First-principles data

Compound & System & Theory & Remark & Result \\
\hline
clean monoclinic HfO$_{2}$(-111) surface & surface O atom (bonded to O and 2 Hf; 1.5 Å below the adsorbate-free surface's top heavy atom; one of 2 alike) beside reacted XeF2 (split into Xe (on Hf) and 2 × F (on Hf)), θ = 0.76 nm⁻² & HSE06 ΔSCF on r²SCAN+rVV10 geometries & its lab check passed, but had no case like this; other products may be lower; less sure, as electrons probably drifted into a level that the hole pulls down & O 1s core ionization energy (relative to the vacuum level of the surface with no adsorbate, calibrated using one experimental peak) 537.34 eV; O 1s BE shift from the substrate signal 1.86 eV \\
clean monoclinic ZrO$_{2}$(-111) surface & surface O atom (bonded to 2 Zr, and to Si of the adsorbate; 0.1 Å above the adsorbate-free surface's top heavy atom) beside reacted SiF4 (split into F3Si (on O and Zr) and F (on Zr)), θ = 0.75 nm⁻² & HSE06 ΔSCF on r²SCAN+rVV10 geometries & its lab check passed, but had no case like this; other products may be lower & O 1s core ionization energy (relative to the vacuum level of the surface with no adsorbate, calibrated using one experimental peak) 537.09 eV; O 1s BE shift from the substrate signal 1.91 eV \\
α-cristobalite SiO2(101) with 4.9 single silanols per nm² & O atom (in C4H11HfO3; bonded to H and Hf; accepting an H bond from O) of the adsorbed product of the step O-Hf(OEt)3* + H2O → O-Hf(OH)(OEt)2* + EtOH (earlier: Hf(OEt)4 monomer binds at O-H and loses OEt as EtOH), coverage 0.61 per nm² & r²SCAN ΔSCF on r²SCAN+rVV10 geometries & its lab check passed, but had no case like this; the product may have lower forms & O 1s core ionization energy (relative to the vacuum level of the surface with no adsorbate, calibrated using one experimental peak) 537.62 eV; O 1s BE shift from the substrate signal -0.35 eV; O 1s BE shift from the substrate line (initial-state part only) -0.34 eV; final-state (screening) contribution to the O 1s binding energy shift from the substrate line -0.01 eV \\
clean Ru(0001) & O atom (bonded to C and Si, and to Ru of the surface) of intact adsorbed SiMe3(OMe), θ = 0.99 nm⁻² & PBEsol ΔSCF on r²SCAN+rVV10 geometries & its lab check passed, but had no case like this & Fermi-referenced O 1s XPS binding energy calibrated to a single measured peak 532.53 eV \\
TiN(111), with a full layer of O in the places of the next N, and H on one O in three & surface O atom (bonded to 3 Ti, and to Al of the adsorbate; 0.1 Å above the adsorbate-free surface's top heavy atom) beside intact adsorbed AlCl3, coverage 1.08 per nm² & r²SCAN ΔSCF on r²SCAN+rVV10 geometries & its lab check passed, but had no case like this; an idealized termination & Fermi-referenced O 1s XPS binding energy calibrated to a single measured peak 531.32 eV \\
SiO2 on Si0.75Ge0.25(110) strained to Si & mean line of the regular O atoms inside the amorphous SiO2 in a stack & PBEsol ΔSCF on HSE06 geometries & one small model of the interface & O 1s XPS binding energy from the valence-band edge of Si$_{0.75}$Ge$_{0.25}$, calibrated with one measured peak 532.78 eV \\
clean Cu(111) & O atom (bonded to H and C) of intact adsorbed tBuCOOH, θ = 1.14 nm⁻² & RPBE ΔSCF on r²SCAN+rVV10 geometries & its lab check passed, but had no case like this & Fermi-referenced O 1s XPS binding energy calibrated to a single measured peak 533.44 eV \\
bare MgO(100) & O atom (bonded to C; O-C 1.14 Å; one of 2 alike) of intact adsorbed W(CO)6, coverage 0.71 per nm² & PBEsol ΔSCF on r²SCAN+rVV10 geometries & its lab check passed, but had no case like this & O 1s core ionization energy (relative to the vacuum level of the surface with no adsorbate, calibrated using one experimental peak) 537.87 eV; O 1s BE shift from the substrate signal 3.83 eV \\
AlN(0001) slab with a mixed top termination of 75% Al–OH and 25% Al–H$_{2}$O & surface O atom (bonded to H and Al, and to Hf of the adsorbate; donating an H bond to O; level with the adsorbate-free surface's top heavy atom; one of 3 alike) beside reacted HfCl4 (split into Cl3Hf (on O) and Cl (with no bond to the surface)), θ = 1.00 nm⁻² & PBEsol ΔSCF on r²SCAN+rVV10 geometries & its lab check passed, but had no case like this; the slab has an unscreened polarization field; the surface is metastable, as it has a lower form; the slab's own field lowers the top's lines by roughly 0.55 eV against the substrate's; other products may be lower & O 1s core ionization energy (relative to the vacuum level of the surface with no adsorbate, calibrated using one experimental peak) 536.63 eV \\
OH-terminated amorphous Al$_{2}$O$_{3}$ (7.2 OH nm⁻²) & O atom (bonded to H and C; donating an H bond to O) of intact adsorbed EtCOOH, θ = 0.90 nm⁻² & HSE06 ΔSCF on r²SCAN+rVV10 geometries & one small patch, and a learned potential made the glass; the surface is metastable, as it has a lower form & O 1s core ionization energy (relative to the vacuum level of the surface with no adsorbate, calibrated using one experimental peak) 539.09 eV; O 1s BE shift from the substrate signal 3.10 eV \\
bare a-InGaZnO$_{4}$ & surface O atom (bonded to Ga, and to Si of the adsorbate; 0.4 Å above the adsorbate-free surface's top heavy atom) beside reacted trisilylamine (split into H8NSi3 (on O and Zn) and H (on Ga)), θ = 0.86 nm⁻² & r²SCAN ΔSCF on r²SCAN+rVV10 geometries & its lab check passed, but had no case like this; one small patch, and a learned potential made the glass; other products may be lower & O 1s core ionization energy (relative to the vacuum level of the surface with no adsorbate, calibrated using one experimental peak) 537.19 eV; O 1s BE shift from the substrate signal 1.16 eV; O 1s BE shift from the substrate line (initial-state part only) 0.15 eV; final-state (screening) contribution to the O 1s binding energy shift from the substrate line 1.01 eV \\
(2×2) phase of fcc-site O on Ir(111) at 1/4 ML coverage & O atom (in C10H10Co2O4; bonded to C; O-C 1.18 Å; one of 2 alike) of reacted dicobalt hexacarbonyl tert-butylacetylene (split into C10H10Co2O4 (on Ir), CO (on Ir and O) and CO2 (with O from the slab, with no bond to the surface)), θ = 0.98 nm⁻² & r²SCAN ΔSCF on r²SCAN+rVV10 geometries & its lab check passed, but had no case like this; other products may be lower & Fermi-referenced O 1s XPS binding energy calibrated to a single measured peak 530.49 eV \\
H–Si(100)(2×1) with one Si–H bond per dimer atom & O atom (bonded to 2 Si of the surface; accepting an H bond from O) of reacted H2O2 (split into O (on Si) and H2O (with no bond to the surface)), θ = 0.85 nm⁻² & PBEsol ΔSCF on r²SCAN+rVV10 geometries & other products may be lower & O 1s core ionization energy (relative to the vacuum level of the surface with no adsorbate, calibrated using one experimental peak) 536.23 eV \\
bare Mo(110) & O atom (in CO; bonded to C, and to Mo of the surface) of reacted CO2 (split into O (on Mo) and CO (on Mo)), coverage 0.89 per nm² & PBEsol ΔSCF on r²SCAN+rVV10 geometries & other products may be lower & Fermi-referenced O 1s XPS binding energy calibrated to a single measured peak 531.17 eV \\
a-HfO$_{2}$ with W(110) top and bottom electrodes & O atom (bonded to 2 Hf at 2.03 to 2.16 Å and 2 W at 2.17 Å; 1.6 Å into the amorphous HfO2 from the electrode's outer plane) in a stack & LAK ΔSCF on r²SCAN geometries & atoms' shifts narrowly missed their lab check; one small model of the interface; the stack has a lower, rebuilt form; the oxide's binding energies are probably too high & XPS binding energy of O 1s with respect to the Fermi level, calibrated to a single experimental line 530.75 eV \\